Hf substituting for Zr at the 180° domain wall on (100) in ferroelectric orthorhombic (Pca2_1) Hf₀.₅Zr₀.₅O₂, with the tetragonal pattern reversed and the polar layers in register, cations ordered in planes that alternate along c, charge 0, defect at (0.5, 0, 0.5) of the non-polar parent's cell, one defect per 51 Å² of wall by HSE06 on r²SCAN+rVV10 geometries (remark: not checked against measurements) -> domain-wall binding energy of the defect (positive = bound) 0.003 eV, absolute energy difference between the two domains 0.003 eV
a vacancy of Ga paired with O in place of N at the 180° domain wall on (21-30) in wurtzite GaN, an IDB* with a kink every 2½ cells, whose step moves those kinks, charge -2, defect at (0.333, 0.667, 0) and (-0.333, 0.333, 0) of the non-polar parent's cell, one defect per 87 Å² of wall by LDA on r²SCAN+rVV10 geometries (remark: not checked against measurements; uncorrected for its images' field, which can attract the wall) -> domain-wall binding energy of the defect (positive = bound) 0.612 eV, absolute energy difference between the two domains 0.000 eV
F in place of O at the 180° domain wall on (010) in polar orthorhombic (Pca21) HfO2, with the tetragonal pattern kept and the polar layers in register, charge +1, defect at (0.25, 0.75, 0.25) of the non-polar parent's cell, 3-fold O site, one defect per 53 Å² of wall by r²SCAN+rVV10 (remark: not checked against measurements; uncorrected for its images' field, which can attract the wall) -> domain-wall binding energy of the defect (positive = bound) -0.003 eV, absolute energy difference between the two domains 0.008 eV
Fe_Ti–V_O defect dipole at a (100) 180° ferroelectric domain wall in tetragonal PbTiO₃, with a and b clamped to SrTiO3, charge +1, defect at (0.5, 0.5, 0.5) and (0.5, 0.5, 0) of the non-polar parent's cell, one defect per 65 Å² of wall by LDA on r²SCAN+rVV10 geometries (remark: not checked against measurements; the defect partly reverses its neighbours; uncorrected for its images' field, which can attract the wall) -> domain-wall binding energy of the defect (positive = bound) 0.190 eV, absolute energy difference between the two domains 0.104 eV
pair of scandium atoms replacing aluminum at the 180-degree domain wall on (213̄0) in wurtzite AlN, kinked IDB*, kink spacing 2½ cells, migrating by kink motion, charge state 0, defect at fractional coordinates (0.333, 0.667, 0) and (-0.333, 0.333, -0.5) of the nonpolar parent cell, one defect per 82 Å² of wall by LDA on r²SCAN+rVV10 geometries (remark: not checked against measurements) -> domain-wall binding energy of the defect (positive = bound) 0.142 eV, absolute energy difference between the two domains 0.001 eV
Mg replacing Ga at the 180° (101̄0) DW in wurtzite-phase GaN, zigzag IDB* wall, defect charge q = -1, A_wall = 197 Å² per defect by r²SCAN on r²SCAN+rVV10 geometries (remark: not checked against measurements; uncorrected for its images' field, which can attract the wall) -> domain-wall binding energy of the defect (positive = bound) 0.095 eV, absolute energy difference between the two domains 0.000 eV
Zr substituting for Hf at the 180° domain wall on (010) in ferroelectric orthorhombic (Pca2_1) HfO₂, with the tetragonal pattern reversed and the polar layers in register, which is locally Pbca, at +1% biaxial strain across the polar axis, charge 0, defect at (0, 0, 0) of the non-polar parent's cell, one defect per 53 Å² of wall by r²SCAN+rVV10 (remark: not checked against measurements) -> domain-wall binding energy of the defect (positive = bound) 0.002 eV, absolute energy difference between the two domains 0.000 eV
Al substituting for Zr at the 180° domain wall on (010) in ferroelectric orthorhombic (Pca2_1) ZrO₂, tetragonal mode in antiphase across the wall, in-register polar layers (Pbca-like), -1 charge state, defect position (0, 0, 0) in nonpolar parent cell units, one defect every 54 Å² of wall by r²SCAN on r²SCAN+rVV10 geometries (remark: not checked against measurements; uncorrected for its images' field, which can attract the wall) -> domain-wall binding energy of the defect (positive = bound) 0.001 eV, absolute energy difference between the two domains 0.025 eV
F in place of N at the 180° domain wall on (10-10) in wurtzite GaN, the zigzag inversion boundary IDB*, charge +2, one defect per 99 Å² of wall by HSE06 on r²SCAN+rVV10 geometries (remark: not checked against measurements; uncorrected for its images' field, which can attract the wall) -> domain-wall binding energy of the defect (positive = bound) 0.357 eV, absolute energy difference between the two domains 0.001 eV
Er substituting for Hf at the 180° domain wall on (010) in ferroelectric orthorhombic (Pca2_1) Hf₀.₅Zr₀.₅O₂, opposite sign of tetragonal distortion in the two domains, no polar-layer offset, local Pbca structure, cations layered along [001], defect of charge -1 at fractional coordinates (0, 0, 0) of the paraelectric parent, wall area 53 Å² per defect by LDA on r²SCAN+rVV10 geometries (remark: not checked against measurements; uncorrected for its images' field, which can attract the wall) -> domain-wall binding energy of the defect (positive = bound) 0.035 eV, absolute energy difference between the two domains 0.001 eV
substitutional Y on the Zr site with a paired O vacancy at the 180° domain boundary on the (010) plane in polar Pca2₁ ZrO₂, for a complex in the +1 charge state at (0, 0, 0) and (0.25, -0.25, 0.25) of the nonpolar parent cell, one per 54 Å² of wall, 3-fold oxygen site, tetragonal distortion unreversed, polar layers in registry by PBEsol on r²SCAN+rVV10 geometries (remark: not checked against measurements; the defect's form is only metastable; the wall slides freely from some places; uncorrected for its images' field, which can attract the wall) -> domain-wall binding energy of the defect (positive = bound) 0.393 eV
vacancy of O at the head-to-tail 90° domain wall on (011) in polar orthorhombic (Pca21) HfO2, a twin that exchanges b and c, by the operation (a,c,b), charge 0, defect at (0.25, 0.75, 0.75) of the non-polar parent's cell, 3-fold O site, one defect per 74 Å² of wall by r²SCAN on r²SCAN+rVV10 geometries (remark: not checked against measurements; the wall slides freely from some places) -> domain-wall binding energy of the defect (positive = bound) 0.260 eV